DFT results

orthorhombic calcium titanium trioxide, neutral oxygen vacancy defect, μ_O at the O-rich limit by r2SCAN → E_f 5.68 eV
BiSe₂ (bismuth diselenide) (C2/m), neutral bismuth vacancy defect, μ_Bi at the Bi-rich limit by r2SCAN+rVV10 → E_f 2.36 eV
CrRhGe (P6̄2m), neutral chromium vacancy defect, μ_Cr at the Cr-rich limit by r2SCAN → E_f 1.07 eV
chalcopyrite TlCuS₂ (I4̄2d), neutral sulfur vacancy defect, μ_S at the S-rich limit by r2SCAN → E_f 0.94 eV